DFT results

crystal; space group; method; remark; E_form [eV atom⁻¹]
SrZrPd₂P₂ (strontium zirconium palladium phosphide); R3m; DFT-PBEsol; -; -0.8
V₄ZnC₃ (vanadium zinc carbide); P6₃/mmc; MACE-MPA-0 (machine-learned potential); -; -0.5
TiMoCN; R3m; DFT (r2SCAN); -; -0.9
ordered PbS₀.₅Se₀.₅; R-3m; SevenNet-0 (machine-learned potential); -; -0.6
Sr₂ZrTiO₆ (strontium zirconium titanium oxide); P4mm; DFT-PBEsol; -; -3.3
ordered Hg₀.₈Cd₀.₂Te; Imm2; vdW-DF-cx; -; -0.1
InAs₂AlN₄; P-4m2; PET-OMat-S (machine-learned potential); -; 0.3
ordered Si₂.₅Ge₀.₅P₄; Cc; WC; doubtful: it includes the strain energy of another functional's geometry; 0.0
intermetallic MnFePtNi₅; P4/mmm; DFT-PBEsol; -; -0.1
Ti5V2C2N5; R3m; PET-OMAD-S (machine-learned potential); -; -1.5
intermetallic Nd₃NiGa₁₀; Pmmm; DFT-PBE; -; -0.6
Ga5AlAs5Sb; P3m1; optB88-vdW; -; -0.3
WTiC₂ (tungsten titanium carbide); Pmm2; DFT (LDA); doubtful: it includes the strain energy of another functional's geometry; -0.2
InGaNAs; Cm; DFT (LDA); -; -0.1
VInO₃ (vanadium indium oxide); R3c; DFT-PBE; -; -1.8
HfTi₂VO₈ (hafnium titanium vanadium oxide); Pm; r2SCAN+D3(BJ)-ATM; doubtful: it includes the strain energy of another functional's geometry; -3.2